{"compound": "BaMgZn2", "space_group": "Pnma", "method": "r2SCAN meta-GGA", "coherence length without defects [nm]": 484.3, "London penetration depth without defects in r2SCAN [nm]": 84, "product of λ and the phonons' mean square energy in r2SCAN [meV²]": 77, "logarithmic mean energy of the phonons that couple in r2SCAN [meV]": 8.9}